{"formula": "CoCuNi", "sg": "P4mm", "case": "(110) surface, t_film = 6.9 Å", "xc": "GGA-PBEsol", "avg. NN distance r_NN [Å]": 2.388, "z_max − z_min of the slab's atomic positions [Å]": 5.268, "minimum interatomic distance [Å]": 2.306}
{"formula": "CoIr2Ni", "case": "slab cut parallel to the (100) plane, approx. thickness 7 Å, Pt instead of the outermost Co", "xc": "GGA-PBEsol", "avg. NN distance r_NN [Å]": 2.544, "out-of-plane distance between the outermost atoms [Å]": 5.762, "d_NN between a substituted site and the rest of the film [Å]": 2.656}
{"formula": "PtSi2V2", "sg": "P4/mbm", "case": "(100) surface, t_film = 9.3 Å", "xc": "r2SCAN meta-GGA", "avg. NN distance r_NN [Å]": 2.375, "z_max − z_min of the slab's atomic positions [Å]": 8.281, "minimum interatomic distance [Å]": 2.299}
{"formula": "Ga2La3Ni4", "sg": "C2/m", "case": "(010) surface, t_film = 4.2 Å", "xc": "r2SCAN meta-GGA", "avg. NN distance r_NN [Å]": 2.499, "z_max − z_min of the slab's atomic positions [Å]": 2.992, "minimum interatomic distance [Å]": 2.383}
{"formula": "OTi6", "sg": "Cmmm", "case": "(010) surface, t_film = 12.2 Å", "xc": "r2SCAN meta-GGA", "avg. NN distance r_NN [Å]": 2.183, "z_max − z_min of the slab's atomic positions [Å]": 10.84, "minimum interatomic distance [Å]": 2.006}
{"formula": "MoO2Sc", "sg": "R-3m", "case": "(11-20) surface, t_film = 10.6 Å", "xc": "r2SCAN meta-GGA", "avg. NN distance r_NN [Å]": 2.044, "z_max − z_min of the slab's atomic positions [Å]": 9.195, "minimum interatomic distance [Å]": 1.980}
{"formula": "Ge3NbSiTi", "sg": "C2", "case": "(100) surface, t_film = 8.6 Å", "xc": "r2SCAN meta-GGA", "avg. NN distance r_NN [Å]": 2.600, "z_max − z_min of the slab's atomic positions [Å]": 7.033, "minimum interatomic distance [Å]": 2.554}
{"formula": "InIrMgZr", "sg": "F-43m", "case": "(110) surface, t_film = 6.9 Å", "xc": "r2SCAN meta-GGA", "avg. NN distance r_NN [Å]": 2.725, "z_max − z_min of the slab's atomic positions [Å]": 6.307, "minimum interatomic distance [Å]": 2.656}
{"formula": "CaCuSb", "sg": "P63/mmc", "case": "(11-20) surface, t_film = 4.4 Å", "xc": "r2SCAN meta-GGA", "avg. NN distance r_NN [Å]": 2.635, "z_max − z_min of the slab's atomic positions [Å]": 2.516, "minimum interatomic distance [Å]": 2.518}
{"formula": "Al4NbRu5", "sg": "P4/mmm", "case": "(110) surface, t_film = 4.3 Å", "xc": "r2SCAN meta-GGA", "avg. NN distance r_NN [Å]": 2.553, "z_max − z_min of the slab's atomic positions [Å]": 2.351, "minimum interatomic distance [Å]": 2.532}
{"formula": "I5In4Tl", "sg": "Immm", "case": "(100) surface, t_film = 7.2 Å", "xc": "HSE06 hybrid DFT", "avg. NN distance r_NN [Å]": 3.443, "z_max − z_min of the slab's atomic positions [Å]": 4.862, "minimum interatomic distance [Å]": 3.396}
{"formula": "SrMg2As2", "sg": "P-3m1", "case": "(10-11) surface, 13.5 Å film", "xc": "HSE06 hybrid DFT", "avg. NN distance r_NN [Å]": 2.749, "z_max − z_min of the slab's atomic positions [Å]": 11.54, "minimum interatomic distance [Å]": 2.590}